- shorted thin-film capacitor of wurtzite-structured Al0.67Sc0.33N(0001) with Ti-terminated TiC(111) as top and bottom electrodes, idealized single-domain stack with sharp interfaces, film of 8 cation planes with minority cations ordered in zigzag chains, its in-plane lattice imposed on TiC (NaCl prototype): spin-polarized r2SCAN+rVV10 on geometries relaxed without spin (remark: the same calculation in HSE06 missed its lab check; the electrode is strained by up to 7.1%; a band edge is near the Fermi level in r2SCAN+rVV10, so carriers may spill into the film) Φ_n (P pointing away from the interface) 0.60 eV, electron injection barrier at the electrode to which the polarization points 0.20 eV, hole injection barrier at the electrode from which the polarization points away 2.62 eV, Schottky barrier for holes Φ_Bp (P toward the contact) 3.01 eV
- KNbO3 perovskite, (001) film at -1% biaxial strain, space group Cm, pseudocubic axes a ≤ b, single domain at 0 K and fixed strain: PBEsol (remark: the same calculation in r2SCAN+rVV10 missed its lab check; functionals give different space groups; the cell is polar, so this may be a frozen ferroelectric's response) effective dielectric constant perpendicular to the film plane over a ±1 MV/cm field range 21.7, polarisation response to a 1 MV/cm field normal to the film, in the less polarisable sense 1.77 μC/cm2, out-of-plane energy storage density at 1 MV/cm (stiffer polarity) 0.87 J/cm³
- the 180° domain wall on (10-10) in R3c LiNbO3, the X wall, at +1% biaxial strain across the polar axis: HSE06 on r2SCAN+rVV10 geometries (remark: not checked against measurements; the cell's two walls differ) domain wall energy 199 mJ/m², domain-wall migration barrier per unit area 18.2 mJ/m²
- fragmentation of surface-bound Mo(HCl)NCl2 into surface-bound MoNCl2 and HCl on the (001) face of beta-Mo2N terminated by molybdenum and nitrogen: harmonic transition-state theory on RPBE//rev-vdW-DF2 (remark: a bond is so stretched that an adsorbate may be little more than its pieces) base-10 logarithm of the forward reaction rate constant in s⁻¹ at 200 °C 12.6, base-10 logarithm of the forward reaction rate constant in s⁻¹ at 300 °C 12.6, base-10 logarithm of the forward reaction rate constant in s⁻¹ at 400 °C 12.6
- m-phase HfO2 (P21/c) with a carbon content of 12.5% of all cations, 0 GPa, Hf28C4O64 quasirandom supercell, single configuration: r2SCAN+rVV10 β 98.5 deg, crystal volume per cation-sublattice site 34.47 Å³
- orthorhombic Si2N2O in Cmc2_1, Cu atom occupying a Si lattice site (Cu_Si), charge -1, spin 1, about C1 symmetry, nucleus: Si with 1 O at 1.63 Å and 3 N at 1.69 to 1.74 Å, 3.14 Å from the atom with the most spin: DD-PBE0 on HSE06 geometries Voronoi spin population of the atom 0.004 electrons
- Co(0001) (clean surface), C atom (in C6H6N; bonded to H and 2 C, and to 2 Co of the surface) of the adsorbed product of the step aniline → NHPh* + H* (aniline dissociates at a bond to H), adsorbate coverage of 1.19 per nm²: RPBE ΔSCF on r2SCAN+rVV10 geometries (remark: its lab check passed, but had no case like this; the product may have lower forms) C 1s core-level binding energy (CLBE, Fermi-level reference, aligned to one measured peak) 284.65 eV
- the product complex of the gas-phase ligand exchange AlH(CH3)2 + SiH2Cl2 → AlH(CH3)Cl + SiH2ClCH3, singlet: ωB97X-D3(BJ) interatomic distance R(Al-C) for the bond cleaved during the reaction 3.76 angstrom, Mayer bond order for the aluminum–carbon bond that undergoes cleavage in the reaction 0.00, interatomic distance R(Si-Cl) for the bond cleaved during the reaction 3.53 angstrom, Mayer bond order for the silicon–chlorine bond that undergoes cleavage in the reaction 0.04, Al–Cl separation for the bond created by the reaction 2.14 angstrom, MBO of the Al–Cl bond that forms in the reaction 1.03
- a free-standing (110) film of 8 cation layers cut from zinc blende (F-43m) GaN, indexed on a 4.5 × 4.5 × 4.5 Å cell, bare: HSE06 on r2SCAN+rVV10 geometries (remark: not checked against measurements) surface energy γ (mean of both faces) 1.9 J m-2, total energy with respect to the bulk wurtzite structure (space group P63mc) 449.7 meV per cation, energy of the crystal that it was cut from relative to the bulk wurtzite (P63mc) phase 18.1 meV per cation, magnitude of the vacuum potential step across the slab 0.00 eV
- SiCl2N(CH3)2 on (131)-oriented C54 TiSi2 with a mixed Si/Ti terminating layer (crystal axes chosen so that a < b < c): RPBE//rev-vdW-DF2 (remark: the same calculation in rev-vdW-DF2 missed its lab check; some starts fell apart, so it may be short-lived) formation energy referenced to gas-phase CH4, NH3, SiH4, HCl and H2 -0.31 eV
- clean (-111) facet of m-HfO2, band of the rock of CH3 bonded to N (the 2nd highest in wavenumber of 3 such; 3 modes per cell) at the reacting site after the step SiMe3(NMe2) → SiMe3* + NMe2*, computational cell 1.3 nm² in area: PBEsol (remark: not checked against measurements; the product may have lower forms; rough, from few k-points) I_IR per cell (in-plane, x + y) 79 km/mol
- L12 LuPd3, crystal structure from r2SCAN: HSE06 average Fermi velocity 9.09 ×10⁵ m/s
- the gas-phase reaction Zn(tBu)Cl → ZnHCl + Me2C=CH2: CCSD(T)//PBE0-D3(BJ) (remark: not checked against measurements) ΔH‡_298K for a single step 219.5 kJ mol⁻¹
- clean TiN (100) facet, reaction WF6 → WF5* + F* at a full inhibitor layer of acetic acid (bound by AcOH → C2H3O2* + ½ H2; 5.6 per nm²), 1.78 nm² of surface per supercell: optB88-vdW//r2SCAN+rVV10 (remark: not checked against measurements; from a constrained structure, not a true saddle; other bonds change too; the inhibitors move aside, over an unknown barrier) ΔE_TS (vs. separated reactants) -0.11 eV, transition-state energy difference between the inhibited and uninhibited surfaces (inhibited − uninhibited, each at its best site) 2.53 eV
- aqueous cleavage of the Si-Si bond of SiH-Si under the dimer of a nine-atom cage cut from Si(100) and capped with H (a cluster model of silicon) by HF, with 3 extra water molecules treated explicitly, 1 mol L⁻¹ etchant, direct pathway involving no adduct: ωB97M-V/C-PCM//B3LYP-D4 (remark: this method missed its lab check; rough, as its top isn't a saddle) activation free energy at 25 °C (largest rise from the reactants or any earlier minimum) 130.3 kJ mol⁻¹, log10 of the pseudo-first-order Eyring rate constant per bond in s⁻¹ at 25 °C and 1 mol/L etchant -10.0
- cubic Mo3Si in Pm-3n, Si randomly substituted for Mo, defect-to-lattice-site ratio 6.2:100, corresponding to 8% of the molybdenum positions: LDA on PBEsol geometries Fermi-level DOS per atom 0.53 states/(eV atom)